Calculations on the band of the bend of OH bonded to Si (mixed with the Si-O stretch of OH bonded to Si; motion of the slab's own bonds; one mode per cell) at the reacting site before the step O-H* + InMe3 → O-InMe2* + CH4 on OH-terminated α-cristobalite SiO2(101) with 4.9 single Si-OH groups per nm² (1.6 nm² surface cell) with rev-vdW-DF2 (remark: not checked against measurements) yield an IIR per cell (E ⊥ surface) of 11 km/mol.

With r2SCAN+rVV10, we obtain for the band of the twist of SiH2 bonded to C and Si (mixed with the antisymmetric Si-C stretch of C bonded to four Si; one mode per cell) at the reacting site after the step Si2H6(g) → Si2H5* + H* (at the two atoms of one dimer (bare Si and bare C)) on pristine Si(001)(2×1) (2.4 nm² surface cell) (remark: not checked against measurements; the product may have lower forms) an IIR per cell (E ⊥ surface) of 0.9 km/mol.

Calculations on the band of the Si-N stretch of NH bonded to Hf and Si (one mode per cell) at the reacting site after the step N-Hf(NH2)(NMe2)2* + NH3 → N-Hf(NH2)2(NMe2)* + HNMe2 (earlier: Hf(NMe2)4 binds at N-H and loses NMe2 as HNMe2, then NH3 replaces the grafted group's NMe2 with NH2, releasing HNMe2) on (0001) face of beta-Si3N4 carrying 6.0 NH2 sites and 6.0 NH sites per nm² (1.5 nm² surface cell) with PBEsol (remark: not checked against measurements; another conformer than in r2SCAN+rVV10; the product may have lower forms; rough, from few k-points) yield an absolute IR intensity A per cell (E ∥ surface, both directions summed) of 43 km/mol.

With PBEsol, we obtain for the band of the bend of OH bonded to Ga and In (the lower in wavenumber of 2 such; one mode per cell) at the reacting site before the step O-H* + Si(OEt)4 → O-Si(OEt)3* + EtOH on amorphous InGaZnO4 with 6.9 OH/nm² (1.2 nm² surface cell) (remark: not checked against measurements; one small patch, and a learned potential made the glass; less sure, as it couples to atoms that were held; rough, from few k-points) an absolute IR intensity A per cell (E ∥ surface, both directions summed) of 35 km/mol.

Calculations on the band of the wag of SH2 bonded to Zn (the highest in wavenumber of 3 such; one mode per cell) at the reacting site after the step S-H* + MoO2Cl2 → S-MoO2Cl* + HCl on zincblende ZnS(110) surface with one H2S adsorbed per surface Zn atom and 1/3 of the molecules dissociated to SH + H (1.2 nm² surface cell) with rev-vdW-DF2 (remark: not checked against measurements; the product may have lower forms) yield an IIR per cell (E ⊥ surface) of 1.2 km/mol.

With PBEsol, we obtain for the band of the Al-O stretch of O bonded to two Al and Hf (mixed with the Al-O stretch of O bonded to three Al and Hf; one mode per cell) at the reacting site before the step HfCl3* → HfCl2* + Cl* (earlier: HfCl4 dissociates at its bond to Cl) on (0001)-oriented α-Al2O3 with a bare surface (1.4 nm² surface cell) (remark: not checked against measurements; other bonds also changed, which the equation doesn't show; less sure, as it couples to atoms that were held) an IIR per cell (E ⊥ surface) of 51 km/mol.

Calculations on the band of the Hf-O stretch of O bonded to Hf and two Ru (one mode per cell) at the reacting site after the step HfCl4 → HfCl3* + Cl* on Ru(0001), with a quarter layer of O in hcp hollows (2×2) (1.0 nm² cell) with rev-vdW-DF2 (remark: not checked against measurements; the product may have lower forms) yield an IIR per cell (E ⊥ surface) of 7.1 km/mol.

With PBEsol, we obtain for the band of the antisymmetric C-H stretch of CH3 bonded to three Mo (the higher in wavenumber of 2 such; one mode per cell) at the reacting site before the step Me* + H* → CH4 (earlier: CH4 dissociates at a bond to H) on clean Mo(110) (1.1 nm² surface cell) (remark: not checked against measurements) an IIR per cell (E ⊥ surface) of 0.2 km/mol.

With PBEsol, we obtain for the band of the twist of CH2 bonded to C and N (one mode per cell) at the reacting site after the step Ge-H* + Hf(NEtMe)4 → Ge-NEtMe* + HfH(NEtMe)3 on H-terminated Ge(100)-(2×1) (one H per dimer atom) (1.3 nm² surface cell) (remark: not checked against measurements; the product may have lower forms; rough, from few k-points) an absolute IR intensity A per cell (E ∥ surface, both directions summed) of 28 km/mol.

Calculations on the band of the antisymmetric Ru-C stretch of CH bonded to two C and Ru (one mode per cell) at the reacting site after the step O-H* + RuCp2 → O-Ru(C5H5)* + CpH on hydroxylated (-111) face of monoclinic-phase HfO2 with singly coordinated OH at 2.3 nm⁻² and bridging OH at 2.3 nm⁻² (1.3 nm² surface cell) with rev-vdW-DF2 (remark: not checked against measurements; the product may have lower forms; less sure, as it couples to atoms that were held) yield an IIR per cell (E ⊥ surface) of 6.6 km/mol.